First-principles data

| crystal | symmetry | system | method | remark | result |
|---|---|---|---|---|---|
| Y | P6<sub>3</sub>/mmc, hexagonal | T2-type planar fault (I3) lying on (0001) | r2SCAN | not checked against measurements | fault energy 132 mJ/m²; fault energy before relaxation 136 mJ/m² |
| gaseous CF3⁺ | - | singlet, cation of: trifluoromethyl radical | ωB97X-D3(BJ) | - | harmonic wavenumber (mode 1 of 6 in ascending order) 590 cm-1; harmonic wavenumber (mode 2 of 6 in ascending order) 590 cm-1; harmonic wavenumber (mode 3 of 6 in ascending order) 806 cm-1; harmonic wavenumber (mode 4 of 6 in ascending order) 1064 cm-1; harmonic wavenumber (mode 5 of 6 in ascending order) 1691 cm-1; harmonic wavenumber (mode 6 of 6 in ascending order) 1692 cm-1 |
| amorphous Ga-Zn oxide (Ga:Zn = 5:1) | - | O atom (bonded to 3 Ga; 2.95 Å from the defect) at interstitial H (charge -1; as a hydroxyl; nearest metals Ga at 2.5 Å, Ga at 2.6 Å, Ga at 2.6 Å, Ga at 2.7 Å and Ga at 2.8 Å) | HSE06 on r²SCAN geometries | such values missed their lab check; a learned potential made the glass; metals trap two of the electrons, and in HSE06 such forms are almost never as stable as charge +1 | quadrupole coupling C_Q of ¹⁷O 5.65 MHz |
| hydroxylated monoclinic ZrO2(-111), with 4.5 bridging OH per nm² | - | HfCl4 adsorbed on a full inhibitor layer of bis(dimethylamino)dimethylsilane (bound by SiMe2(NMe2)2 + H* → SiC4H12N* + C2H7N; 2.3 per nm²), 1.33 nm² cell, gas at 10 Pa | transition-state theory on HSE06-D3(BJ)//r²SCAN+rVV10 | not checked against measurements; the reference layer relaxed to a lower form; with estimated vibrations | log10 of the equilibrium fractional coverage by the intact molecule, ignoring reactions (250 °C) -8.8 |
| Rh | Fm-3m | under a constant hydrostatic pressure of 8 GPa, in tension along [111], other stresses relaxed, stress and strain counted from the hydrostatic state | r2SCAN | run without spin, though a magnetic state lies lower at the highest stress | lowest phonon frequency (over a small supercell's wavevectors without the translations, negative if imaginary, at 5% tensile strain) 2.96 THz; lowest phonon frequency (over a small supercell's wavevectors without the translations, negative if imaginary, at 7.5% tensile strain) 1.73 THz |
| BuPO3H2 adsorbed on Si(100)-(2×1), with one OH and one H on each dimer, and every OH on the same side of the row | - | coverage 0.42 × 10¹⁴ cm⁻², molecular state | ωB97M-V//r²SCAN+rVV10 | not checked against measurements | adsorption energy (negative if bound) -1.19 eV |
| clean (-111) face of HfO<sub>2</sub> in the monoclinic phase | - | C atom (bonded to 3 H and N; C-N 1.45 Å; one of 7 alike) of intact adsorbed Hf(NMe2)4, at a coverage of 0.76/nm² | PBEsol ΔSCF on r²SCAN+rVV10 geometries | not checked against measurements | core-level C 1s binding-energy shift (relative to C bonded to 3 H and N in gaseous Hf(NMe2)4) -0.35 eV |
| Ru(0001) slab, initially bare, with F surface coverage of 5.3 atoms per square nanometre | - | removal of one surface atom as Ru(g), surface unit cell of 0.76 nm² | RPBE//r²SCAN+rVV10 | not checked against measurements; an upper bound | removal energy (at the easiest site found, with any ligands taken from the surface) 6.42 eV |
| splitting of CHCHC* into CHC* and CH* on the NiSi<sub>2</sub>(111) surface with silicon as the outermost layer | - | - | optB88-vdW//rev-vdW-DF2 | the same calculation in rev-vdW-DF2 missed its lab check; a much lower path may exist | activation barrier from the adsorbed reactant 2.61 eV |
| N_O defect in a-In-Ga-Zn-O with a cation ratio of In:Ga:Zn = 2:1:1 | - | O site, d(O–Ga) = 1.83, 1.84 Å and d(O–Zn) = 2.03 Å in the pristine structure, E<sub>F</sub> = E<sub>CBM</sub>, chemical potentials from ½N<sub>2</sub> and ½O<sub>2</sub> | HSE06 (relaxed in HSE06) | a learned potential made the glass; not checked against measurements, and a related check on crystals missed; one site in one model | formation energy (charge +1) 5.46 eV; formation energy (charge 0) 4.78 eV; formation energy (charge -1) 3.85 eV |
| a-InGaZnO<sub>4</sub> | - | O atom (neighbours Ga at 1.84 Å (which has 4 O), In at 2.17 Å (6 O), In at 2.22 Å (6 O), In at 2.59 Å (6 O); 3.96 Å from the defect) at an O vacancy holding one H (charge +1; as H on metal; the missing O was bonded to 2 Ga and 1 Zn; nearest metals Zn at 2.2 Å, Ga at 2.2 Å, Ga at 2.4 Å, Zn at 2.8 Å and Ga at 3.2 Å) | LAK on r²SCAN geometries | such values missed their lab check; a learned potential made the glass | quadrupole coupling C_Q of ¹⁷O 4.08 MHz; field-gradient asymmetry η 0.14 |
| gaseous MoF(OH) | - | name: fluoro(hydroxo)molybdenum | binary-encounter-Bethe (BEB) theory on Hartree-Fock orbitals with an ωB97M-V threshold | not checked against measurements; Hartree-Fock's electronic state may differ from DFT's | peak total electron-impact ionization cross section 7.41 Å²; electron energy at the peak of the ionization cross section 91 eV |
| 3C-SiC | F-43m | interstitial Ti, in the lowest form on its migration path | r2SCAN | not checked against measurements | isotropic principal value of the elastic dipole (positive if it expands the crystal) (charge +4, Fermi level at the valence band top) 24.4 eV |
| gaseous CoCl2Br | - | name: bromodichlorocobalt | ωB97M-V//ωB97X-D3(BJ) | not checked against measurements; not a one-electron transition, so may not be a spectrum's first strong band | vertical electron affinity 4.26 eV; anion vertical detachment energy 5.03 eV |
| amorphous MoO3 with 4.1 OH per nm² (a model of molybdenum's native oxide) | - | reaction C3H9OSi* + H2O → C3H10OSi + OH* at a full inhibitor layer of (dimethylamino)trimethylsilane (bound by SiMe3(NMe2) + H* → SiC3H9* + C2H7N; 2.7 per nm²), 1.46 nm² cell, gas at 10 Pa | transition-state theory on r²SCAN+rVV10 | this method missed its lab check on layers' densities and losses; a higher saddle may lie on the way; one patch of a glass that a learned potential made | Arrhenius activation energy of the reaction from the adsorbed state (250 °C) 0.49 eV; log10 of the prefactor of the reaction from the adsorbed state in s⁻¹ (250 °C) 11.9; log10 of the rate constant of the reaction from the adsorbed state in s⁻¹ (250 °C) 7.2; log10 of the reverse rate constant in s⁻¹ (250 °C) 10.7; log10 of the reaction probability per collision (250 °C) -5.4 |
| the reaction BHOC(CH3)(CHC(CH3)(O))* → acac* + BH* on Mo(110) | - | acac: acetylacetonate | RPBE//rev-vdW-DF2 | - | activation barrier from the adsorbed reactant 1.07 eV |